DFT results

Q: What does DFT-r2SCAN give for Ru2GeSi (Pmma)?
A: The magnetic moment per atom is 0.0 μB per atom.

Q: What does DFT-r2SCAN give for Ru3Al2 intermetallic (No. 139) (remark: the magnetic order is undecided)?
A: The magnetic moment per atom is 0.0 μB per atom.

Q: What does DFT-r2SCAN give for AcCo2Si2 (actinium cobalt silicide) (No. 14)?
A: The magnetic moment per atom is 0.0 μB per atom.

Q: What does r2SCAN+rVV10 give for Pd2SbTe6 (R-3)?
A: The magnetic moment per atom is 0.0 μB per atom.

Q: What does r2SCAN+rVV10 give for V3O5 (Cmcm)?
A: The magnetic moment per atom is 0.6 μB per atom.

Q: What does r2SCAN+rVV10 give for Ba3(P2S6)S (No. 173)?
A: The magnetic moment per atom is 0.0 μB per atom.

Task: estimate the r2SCAN+rVV10 result for RbLiSn2 (P-1).
Answer: magnetic moment per atom 0.0 μB per atom

Task: estimate the r2SCAN+rVV10 result for Sr4Bi6O19 (strontium bismuth oxide) (No. 197).
Answer: magnetic moment per atom 0.0 μB per atom